Simulation summary

Q: What does DFT-r2SCAN give for an As vacancy with added Cl near the Al2O3/As-terminated In0.5Ga0.5As(001) interface (1.1 Å into the In0.5Ga0.5As from interface 1, the upper As-terminated (001) face of In0.5Ga0.5As against Al2O3) (remark: one site in one model; not checked against measurements)?
A: The passivation reaction energy Er (products minus reactants) using Cl2 molecules as the reference, with the Fermi level halfway between the In0.5Ga0.5As band edges is -2.77 eV and the passivation energy using HCl, liberating 1/2 H2, negative when exothermic, with EF at gap centre of In0.5Ga0.5As is -1.80 eV.

Q: What does HISS give for Ge_3≡Ge• + Cl near the Al2O3/Ge(001) interface (0.3 Å into the Ge from interface 1, the upper (001) face of Ge against Al2O3) (remark: one site in one model; includes a wider rearrangement of the stack; the site was built around H, so may be tight; a lower structure may be missing; the passivant also bonds to other atoms; not checked against measurements)?
A: The defect passivation energy with chemical potentials set by Cl2 molecules (Fermi energy at Ge midgap, negative if exothermic) is 0.14 eV and the reaction energy for passivation by HCl with release of 1/2 H2 (EF at Ge mid-gap, negative = exothermic) is 1.16 eV.

Q: What does HISS give for a Ge dangling bond (backed by three Ge) with added Cl near the interface of GeO2 on Ge(001) (0.8 Å into the Ge from interface 1) (remark: one site in one model; the site was built around H, so may be tight; a lower structure may be missing; not checked against measurements)?
A: The defect passivation energy with chemical potentials set by Cl2 molecules (Fermi energy at Ge midgap, negative if exothermic) is -1.48 eV and the reaction energy for passivation by HCl with release of 1/2 H2 (EF at Ge mid-gap, negative = exothermic) is -0.46 eV.

Q: What does DFT-HSE06 give for a Si dangling bond (backed by two Si and one Ge) with added Cl near the interface of SiO2 on Si0.5Ge0.5(001) strained to Si (0.8 Å into the Si0.5Ge0.5 from interface 2) (remark: one site in one model; the site was built around H, so may be tight; a lower structure may be missing; not checked against measurements)?
A: The passivation reaction energy Er (products minus reactants) using Cl2 molecules as the reference, with the Fermi level halfway between the Si0.5Ge0.5 band edges is -1.98 eV and the passivation energy using HCl, liberating 1/2 H2, negative when exothermic, with EF at gap centre of Si0.5Ge0.5 is -1.00 eV.